formula	space group	case	functional	result
strontium zinc oxide(010)	Pnma, no. 62	6.6-Å-thick slab	PBEsol	ionisation energy 5.0 eV
PtZn7	Fm-3m, no. 225	neutral C in an interstitial position (C_i), Zn-rich environment, 32 atoms per supercell	PBEsol	E_form 3.1 eV